formula, symmetry, system, functional, heat of formation [eV/atom]
CoGe, P-62m, treated as non-magnetic, r²SCAN, -0.1
Zn3V2O8, R-3m, -, r²SCAN, -2.1
Sb3AsTe2, P-3m1, -, r2SCAN+rVV10, 0.0
Sr16Ge3As2Te7, P1, -, r2SCAN+rVV10, -1.4
Bi2Si2O7, Aea2, -, r²SCAN, -2.2
Ti3NbN5, Cmcm, -, r²SCAN, -1.6
Sb8Te, R3, -, r2SCAN+D4, 0.0
CsCe24O48, C2/m, -, r²SCAN, -3.6